Calculated properties

1. second intermediate in the cleavage of the Si–Ge bond of the SiGe cluster model SiH(OH)₂-GeH₃ by OH⁻ in aqueous solution, 3 further explicit waters, etchant at 1 mol/L, associative path; at this point: with the bond broken and a new group on the center: B3LYP-D4/C-PCM Si–Ge distance to the leaving group 4.258 Å
2. gaseous BeH2, name: beryllium dihydride: binary-encounter-Bethe (BEB) theory on Hartree-Fock orbitals with an ωB97M-V threshold (remark: not checked against measurements) total ionisation cross section σ_ion for 100 eV electrons 2.70 Å², total ionisation cross section σ_ion for 200 eV electrons 1.97 Å², total ionisation cross section σ_ion for 500 eV electrons 1.08 Å², total ionisation cross section σ_ion for 1000 eV electrons 0.642 Å²
3. free-standing (101) slab of tetragonal (P42/nmc) HfO₂ with 5 cation layers, indexing cell 3.6 Å × 3.6 Å × 5.2 Å, H₂O uptake of 4 per 45 Å² per side: r²SCAN+rVV10 (remark: the same calculation in HSE06 missed its lab check; it may have no barrier to the lower form; some molecules are loosely bound and turn easily; sensitive to the arrangement of H; only metastable; the k-mesh can miss a band edge) bulk-referenced ionization potential on the side with the higher vacuum level 6.49 eV, ionisation energy from the bulk band edge (face with the lower vacuum level) 6.25 eV
4. the fifth intermediate in the aqueous cleavage of the Si-N bond of Si(NH2)F2-N(SiH3)2 (a cluster model of silicon nitride) by H3PO4, 3 further explicit waters, etchant at 1 mol/L, associative path; at this point: adduct: ωB97M-V/SMD//B3LYP-D4 Wiberg index of the scissile Si–N bond to the leaving group 0.45, IAO atomic charge at the Si centre 1.86 e, IAO partial charge of the leaving nitrogen atom -1.08 e
5. θ-CuAl₂ grain boundary (asymmetric, 43°, planes (5̄ 3̄ 4)/(0 1̄ 3)): PBEsol + Landauer transport (remark: the same calculation in r2SCAN missed its lab check on pure metals' clean boundaries) RA 0.786 fΩ m², mean electron reflectivity seen from the (5̄ 3̄ 4) grain 42.4 %, mean electron reflectivity seen from the (0 1̄ 3) grain 48.0 %, area-normalised Landauer conductance, G/A 0.5746 ×10¹⁵ S/m²
6. titanium-doped HfO₂, orthorhombic, space group Pbcn (No. 60), 6.25% cation-site doping, Hf₃₀Ti₂O₆₄ SQS supercell, one configuration, matched to the polar phase's (001) plane at -3% biaxial strain, own lowest-energy orientation: r²SCAN+rVV10 (remark: not checked against measurements) total energy difference with respect to the Pca2_1 ferroelectric film -28.3 meV per formula unit
7. Cl-doped amorphous Ga-Zn-O (one Cl_O, Ga:Zn = 1:1), O site, d(O–Ga) = 1.92, 1.96 Å and d(O–Zn) = 2.00, 2.21 Å in the defect-free cell, EF = E_CBM, chemical potentials from ½Cl₂ and ½O₂: HSE (remark: a learned potential made the glass; not checked against measurements; one site in one model) E_f (q = +1) 1.94 eV
8. amorphous Ga2O3, O atom (bonded to 4 Ga at 1.96 to 2.28 Å), defect-free, quenched sample 1: r²SCAN with semicore states (remark: such values missed their lab check; a learned potential made the glass) C_Q(¹⁷O) 2.53 MHz